Simulation summary

Formula	System	Theory	Remark	Lowest stable defect charge state [e]
zincblende GeSi	Mg substituting for Ge	r2SCAN with HSE06 band edges	-	-2
alpha-Si₃N₄	Ta interstitial defect	HSE06	a lower state may be missing; a charge may not be stable; a further charge may be stable; the carriers may be the host's own; this method missed its lab check	-5